Computed values

| formula | symmetry | system | method | remark | result |
|---|---|---|---|---|---|
| 4H-SiC | P63mc | As on Si's site next to C on Si's site, 4H polytype, charge +1, C1 symmetry, local vibrational mode: the 6th highest of 6 found about its light atoms, mainly a stretch of C-C, in a phonon gap | DFT-r2SCAN | its lab check passed, but had no case like this; the defect has a further local mode, which wasn't calculated | ν_harm 674 cm-1; harmonic wavenumber ν̃ with the defect's carbon-12 atom replaced by carbon-13 670 cm-1; harmonic vibrational frequency with carbon-13 substituted for carbon-12 at a neighboring site 1.68 Å from the defect's carbon atom 662 cm-1 |
| wurtzite-type CoO(0001) surface with a bridging OH coverage of 5.7 nm⁻² (model of the native oxide of Co) | - | full inhibitor layer of 3-hexyne (bound by hexyne + H* → C6H11*), 1.40 nm² supercell, coverage of 2.8 molecules/nm² | rev-vdW-DF2//r²SCAN+rVV10 | r2SCAN+rVV10 missed its lab check on layers' densities and losses; this layer may not form; this method nearly closes the oxide's gap | mean ΔEr per molecule -1.85 eV; energy change on re-adsorption of the most loosely bound inhibitor molecule -2.00 eV |
| amorphous In-Zn oxide (In:Zn = 1:2) | - | O atom (bonded to 1 In and 3 Zn; 3.10 Å from the defect) at interstitial H (charge -1; as a hydroxyl; nearest metals Zn at 2.4 Å, In at 2.4 Å, In at 2.8 Å, Zn at 3.0 Å and In at 3.0 Å) | DFT-r2SCAN | not checked against measurements; a learned potential made the glass; it may ionize in a larger cell; metals trap two of the electrons, and in HSE06 such forms are almost never as stable as charge +1; without the cell's charged background, about 0.2 eV higher per unit of positive charge; with the core hole its sign may differ | O 1s binding energy shift without final-state effects, relative to the O average in the defect-free film 0.55 eV; initial-state O 1s core-level binding energy shift relative to the same atom in the defect-free structure 0.13 eV |
| clean molybdenum (110) surface | - | reaction [C4H10O3P]* + Mo(CO)6 → [C4H10O3P]Mo(CO)5* + CO at a full inhibitor layer of butylphosphonic acid (bound by BuPO3H2 → PC4H10O3* + ½ H2; 5.9 per nm²), 1.54 nm² supercell, gas pressure 10 Pa | transition-state theory on r²SCAN+rVV10 | not checked against measurements; from a constrained structure, not a true saddle; with estimated vibrations | Arrhenius Ea of the reaction from the adsorbed state at 250 °C 6.15 eV; log10 of the prefactor of the reaction from the adsorbed state in s⁻¹ at 250 °C 9.0; log10 k_fwd (k_fwd in s⁻¹, adsorbed reactant) at 250 °C -50.3; base-10 logarithm of the reactive sticking coefficient, 250 °C -64.2 |
| RuCl2(CO)2* → RuCl2(CO)* + CO* on Ru(0001) precovered with 4.9 I atoms/nm² | - | 1.02 nm² of surface per periodic cell | harmonic transition-state theory on RPBE//rev-vdW-DF2 | the barrier may be too low, as DFT didn't follow the whole path | log10(kf/s⁻¹) at 200 °C 2.3; log10(kf/s⁻¹) at 300 °C 4.1; log10(kf/s⁻¹) at 400 °C 5.4; 300 °C reverse rate constant per site at unit coverages, log10(k/s⁻¹) -5.8 |
| reaction CuCl(OH)(g) → Cu(OH)(g) + Cl(g) | - | - | PBE0-D3(BJ)//ωB97X-D3(BJ) | not checked against measurements; the double hybrid and the other functionals disagree | dissociation energy at 0 K 3.29 eV |
| oxidation of the Si–Ge bond in the SiGe cluster model SiH2(GeH3)-GeH3 by H2O2 in aqueous solution | - | microsolvated by 3 additional H2O, c(etchant) = 1 mol/L, oxidation in multiple steps | LC-ωPBE-D3(BJ)/SMD//B3LYP-D4 | this method missed its lab check; the change with temperature is unreliable; ωB97M-V's barriers for Ge and SiGe are far above those from measured etch rates | per-bond log10 TST rate (rate in s⁻¹) for 1 M etchant at T = 80 °C -10.2 |
| CH3-terminated Si(111) (one CH3 per top-layer Si) | - | etch step (*Si)3Si(CH3) + H2O(g) + H2O(g) → (*Si)3Si(OH) + CH4(g) + H2O(g) (H2O replacing CH3, with a second H2O as the proton's relay), computational cell spanning 1.15 nm² in the surface plane | r²SCAN+rVV10 | - | lower bound on the imaginary frequency of the transition state 1212 cm-1 |
| gas-phase reaction AlH2(CH3O) → AlH2 + CH3O | - | - | CCSD(T)//PBE0-D3(BJ) | not checked against measurements | ΔrH(298 K) 487.4 kJ/mol |
| β-silicon nitride | - | complex of a C-for-N substitution and a P-for-Si substitution, lowest-energy structure taken separately for each charge | DFT-HSE06 | the pair may not be bound; not checked against measurements | (0/2−) thermodynamic transition level above the valence band edge 4.81 eV; pressure coefficient of ε(0/-2) − EV 18 meV/GPa; pressure coefficient of EC − ε(0/-2) -4 meV/GPa |
| clean cobalt (0001) surface | - | reaction MoO2Cl2 → MoOCl2* + O*, 0.84 nm² supercell, gas pressure 10 Pa | transition-state theory on rev-vdW-DF2//r²SCAN+rVV10 | this method missed its lab check on sticking probabilities; the product can fall back, so it assumes a further step that takes 1 s; the product is barely a minimum; with estimated vibrations | common logarithm of the net per-site reaction rate in s⁻¹ at 150 °C, competition from other reactions ignored -7.5; common logarithm of the net per-site reaction rate in s⁻¹ at 250 °C, competition from other reactions ignored -6.0; common logarithm of the net per-site reaction rate in s⁻¹ at 350 °C, competition from other reactions ignored -5.0; common logarithm of the net per-site reaction rate in s⁻¹ at 450 °C, competition from other reactions ignored -4.3 |
| a-Al2O3 with a surface OH coverage of 7.2 per nm² | - | reaction O-H* + MoO2Cl2 → O-MoO2Cl* + HCl at a full inhibitor layer of phenol (bound by phenol + OH* → C6H5O* + H2O; 3.6 per nm²), cell footprint 1.11 nm² | r²SCAN+rVV10 | not checked against measurements; one patch of a glass that a learned potential made; the slab has a lower form | reaction energy with the products still adsorbed, referenced to the separated reactants 0.22 eV |
| amorphous InGaZnO4 (cooled at 3 K/ps) | - | Zn atom (bonded to 5 O; 2.48 Å from the defect) at interstitial H (charge +1; as a hydroxyl; nearest metals Zn at 2.5 Å, Zn at 2.6 Å, In at 2.7 Å, Zn at 2.9 Å and Zn at 3.0 Å) | DFT-r2SCAN | not checked against measurements; a learned potential made the glass; without the cell's charged background, about 0.2 eV higher per unit of positive charge; with the core hole its sign may differ | Zn 1s binding energy shift without final-state effects, relative to the Zn average in the defect-free film -0.03 eV; initial-state Zn 1s core-level binding energy shift relative to the same atom in the defect-free structure -0.12 eV |
| fluorinated m-HfO2(001) with 7.6 bridging F/nm² | - | surface Hf atom (bonded to 4 O and 2 F; 1.1 Å below the surface's top heavy atom; one of 4 alike) | r²SCAN ΔSCF on r²SCAN+rVV10 geometries | its lab check passed, but had no case like this; one of several forms of this termination; the surface is metastable, as it has a lower form; its calibration, in a metal, may not carry over; less sure for a transition metal in a compound | Hf 4f7/2 core ionization energy (vacuum-level reference, calibrated using one measured peak) 22.73 eV |
| Ta substitution at W paired with a neighbouring H adatom, free-standing 2D 2H-WS2 | - | - | DFT-HSE06 | the same atoms are lower as another defect; such sites, shapes and spins missed their lab check | M_tot (spin only, q = 0) 0.0 μ_B; dNN(Ta–S), q = 0 2.42 Å; net atomic charge of Ta from Bader analysis, charge state 0 1.82 e; dNN(H–S), q = 0 1.35 Å; Δz of H above the outermost atomic plane (q = 0) 1.25 Å; net atomic charge of H from Bader analysis, charge state 0 0.09 e |
| amorphous mixed oxide of indium, gallium and zinc in the atomic proportions 2:1:2 | - | Zn atom (bonded to 4 O; 3.35 Å from the defect) at an O vacancy (charge 0; the missing O was bonded to 1 In, 1 Ga and 1 Zn; nearest metals Ga at 1.5 Å, Zn at 1.6 Å, In at 2.2 Å, Zn at 3.3 Å and Zn at 3.4 Å) | LAK on r²SCAN geometries | such values missed their lab check; a learned potential made the glass | nuclear quadrupole coupling constant C_Q of ⁶⁷Zn -40.8 MHz |
| gas-phase dissociative ionization e⁻ + Zr(OEt)2 → Zr(OEt) + OEt⁺ (rearranged) + 2 e⁻ | - | - | B2GP-PLYP-D3(BJ)//ωB97X-D3(BJ) | not checked against measurements; a ground state's spin is unsure; spin-contaminated | Eth (thermochemical, 0 K) 11.25 eV |
| the gas-phase reaction Ni(CO)3(OH2) → Ni(CO)2(OH2) + CO | - | - | a collision-limit estimate on ωB97M-V//PBE0-D3(BJ) | not checked against measurements | log₁₀ of the upper-bound high-pressure-limit rate coefficient in s⁻¹ at 200 °C 7.2; log₁₀ of the upper-bound high-pressure-limit rate coefficient in s⁻¹ at 300 °C 9.0; log₁₀ of the upper-bound high-pressure-limit rate coefficient in s⁻¹ at 400 °C 10.2 |
| formation of the SiH3⁻ fragment ion from gas-phase Ir(SiH3)(CO)4⁻ by neutral loss of Ir(CO)4 | - | - | ωB97M-V//ωB97X-D3(BJ) | not checked against measurements | ΔE of dissociation at 0 K 2.43 eV |
| anatase TiO2 with 1 Ti replaced by Zr in a supercell of 8 formula units | - | (001)-oriented film under 0% biaxial strain, space group P-42m, axes of the ideal anatase cell with a ≤ b, single domain, 0 K, constant strain | r²SCAN+rVV10 with PBEsol's Born charges and ε∞ | this method missed its lab check | through-thickness large-signal dielectric constant κ for a ±1 MV/cm field swing 25.8; out-of-plane polarization change ΔP⊥ under an applied field of 1 MV/cm 2.19 μC/cm2; stored energy density at an out-of-plane field of 1 MV/cm 1.09 J/cm³ |
| short-circuited TaC(111)/HfO2(001)/TaC(111) capacitor with a polar Pca2_1 film and C-terminated electrodes | - | 8 cation planes thick, rock-salt TaC strained to fit the film, single domain, polarization counted from cubic fluorite, at the interface that the polarization points away from | r²SCAN+rVV10 | not checked against measurements; an electrode reconstructed; an interface reacted | number of contacts per unit area between film O and electrode C atoms 5.1 per nm²; length of the shortest contact between oxygen in the film and carbon in the electrode 1.30 Å; average O–C contact length (O in the film, C in the electrode) 1.34 Å; number of contacts per unit area between film O and electrode Ta atoms 8.9 per nm²; length of the shortest contact between oxygen in the film and tantalum in the electrode 2.06 Å; average O–Ta contact length (O in the film, Ta in the electrode) 2.18 Å |
| HfO2 doped with 6.25% W (cation-site basis) in the polar orthorhombic Pca2_1 phase, with 3.12% cation vacancies (cation-site basis) as charge compensation | - | 0 GPa, Hf29W2O64 quasirandom supercell, single configuration, single domain, 1-axis on the long axis, 3-axis on the polarization vector as defined from cubic fluorite | DFT-HSE06 | not checked against measurements | second-order elastic constant C44 80 GPa; second-order elastic constant C55 74 GPa; second-order elastic constant C66 117 GPa |
| pristine TiN(100) | - | Si atom (in Cl3Si; bonded to 3 Cl, and to Ti of the surface) of reacted SiCl4 (split into Cl3Si (on Ti) and Cl (on Ti)), θ = 0.86 nm⁻² | PBEsol ΔSCF on r²SCAN+rVV10 geometries | its lab check passed, but had no case like this; other products may be lower | silicon 2p3/2 electron binding energy below the Fermi level after calibration against a single experimental peak 101.84 eV |
| HfZrO4 (HZO) | Pc | Ge-for-Hf substitution, polar orthorhombic phase, Hf and Zr in alternate (001) planes, charge +1, spin 1/2, about C1 symmetry, nucleus: O with 1 Ge at 1.98 Å, 1 Hf at 2.09 Å and 1 Zr at 2.24 Å, 2.32 Å from the atom with the most spin | r²SCAN on HSE06 geometries | - | ¹⁷O NQCC -3.73 MHz; spin density integrated over the atom's Voronoi cell 0.278 electrons |
| non-crystalline silicon oxycarbide containing 9 atom % C but no H (simulation cell Si42C10O64) | - | one triplet O2 molecule, site of lowest insertion energy in one supercell, nearest atom of the unperturbed glass 3.08 Å from its center, tightest contact O–O 3.04 Å, thermal motion neglected | r²SCAN+rVV10 | the glass is a bond-switching model; the search can miss sites where the gas takes an electron or reacts | net Bader charge on the molecule -0.01 e; ratio of the molecule's spin magnetic moment to its gas-phase value 0.99; bond length r of the molecule 1.224 Å; maximum displacement magnitude among the glass matrix atoms 0.01 Å; strain energy E_strain of the host glass 0.00 eV |
| gaseous AlH(SiMe3) | - | name: hydrido(trimethylsilyl)aluminium | ωB97M-V without VV10//ωB97X-D3(BJ) | not checked against measurements | mean static electronic polarizability ⟨α⟩ 17.1 Å³ |
| monoclinic gallium oxide | - | oxygen divacancy, on O bonded to 3 Ga at 1.87 Å on average and O bonded to 3 Ga at 1.87 Å on average, magnetization 1 μB per cell at charge +1 and 0 μB per cell at charge 0, not the lowest-energy form at charge +1 | DD-r²SCAN + one-dimensional multiphonon theory with HSE06 coupling | one charge is never the lowest (negative U); other routes probably dominate; such values missed their lab check badly, and real capture can be far faster | direct multiphonon electron capture cross-section at 300 K, charge state +1 1.1e-16 cm² |
| gas-phase reaction GaH2(NHMe) → GaH + MeNH2 | - | - | ωB97M(2)//PBE0-D3(BJ) | not checked against measurements | Δ‡H at 298 K (one step) 264.1 kJ/mol |
| TiSi (titanium monosilicide) | Pnma | O diffusing interstitially, along the fastest direction [010], p(O2) = 1 bar, assuming a dilute solution and no compound formation | RPBE + harmonic transition-state theory on rescaled r²SCAN geometries and vibrations | not checked against measurements; beyond the dilute limit, so only a formal value | log10 permeability in atoms/(m·s) at 100 °C 20.0; log10 permeability in atoms/(m·s) at 400 °C 18.9; log10 permeability in atoms/(m·s) at 800 °C 18.4 |
| layered hexagonal (held flat) Al0.75Sc0.25N with Be on 18.8% of the cation sites and compensating vacancies on 6.25% of the N sites | - | stress-free, one quasi-random Al27Sc12Be9N45 cell | DFT (LDA) | not checked against measurements | ΔE vs. wurtzite (B4) 46.4 meV per formula unit |
| an extra Na atom in amorphous La2Si2O7 | - | Fermi level at mid-gap | DD-PBE0 on r²SCAN geometries | not checked against measurements; a learned potential made the glass | most stable charge state 1 e |
| otherwise H-passivated Si(001)-2×1 surface | - | reaction Ge2H6(g) → GeH3* + GeH3* (dissociative adsorption; GeH3 goes to the Ga atom and GeH3 to the Si atom) at the two atoms of one dimer (bare Si and bare Ga), cell cross-section 2.36 nm² parallel to the surface | transition-state theory on RPBE//r²SCAN+rVV10 | r2SCAN+rVV10 missed its lab check on barriers | common logarithm of the barrier-crossing frequency per free site, in s⁻¹, from the gas at 1 Torr and 400 °C -4.0; common logarithm of the barrier-crossing frequency per free site, in s⁻¹, from the gas at 1 Torr and 600 °C -2.5; common logarithm of the barrier-crossing frequency per free site, in s⁻¹, from the gas at 1 Torr and 800 °C -1.6; common logarithm of the barrier-crossing frequency per free site, in s⁻¹, from the gas at 1 Torr and 1000 °C -0.9 |